* AuGaTe2 (gold gallium telluride) (space group R-3m, #166): SCAN atomic volume 23.6 A^3/atom
* Mg2ZnO3 (magnesium zinc oxide) (space group I4/mmm, #139), +1.6% uniaxial strain along [100]: LDA total energy per atom referenced to zero strain 2.135 meV atom⁻¹, uniaxial stress (+ tensile, − compressive) 4.591 GPa
* ordered Cd0.75Mg0.25Se0.75Te0.25 (space group P3m1, #156), +1.5% uniaxial strain along [11-20], other dimensions held: PBEsol mean nearest-neighbour (NN) spacing 2.647 Å, d_min(Te–first shell) 2.745 Å, maximum first-shell bond length around tellurium 2.817 Å
* wurtzite aluminium antimonide (space group P63mc, #186), +3% shear strain between [1-100] and [0001]: PBEsol (remark: doubtful) mean high-frequency relative permittivity 11.77 [experiment: unstrained AlSb (zincblende, F-43m): electronic permittivity 10.24 (from refractive index)]
* BaAg2SnTe4 (barium silver tin telluride) (space group Cmm2, #35), at 4 GPa: HSEsol (remark: doubtful: the step to a band edge, which was taken from another method's bands, may not hold here) computed energy band gap 0.47 eV
* clinopyroxene magnesium metagermanate, +3.6% uniaxial strain along [001], other dimensions held: PBEsol electron effective mass m* 0.34 m₀
* ordered CrP0.5As0.5 (space group P-6m2, #187): revPBE magnetic moment per atom 1.12 μ_B/atom
* PbCP2H5I3 (space group Amm2, #38): PBE atomic volume 25.9 A^3/atom